Simulation summary

We ran r2SCAN+U on triclinic CrTa2O6 (P-1) and found that its mean electron effective mass is 1.70 m_e.

When monoclinic Tl3NdBi2S6 (C2/m) is calculated with r2SCAN+rVV10 shifted to the HSE06 gap, the refractive index at long wavelengths is 3.17, the electronic permittivity is 10.0, the refractive index at 589 nm is 3.85, the birefringence at long wavelengths is 0.029, the birefringence at 589 nm is 0.042 and the onset of direct absorption at 1 per μm is 2.11 eV.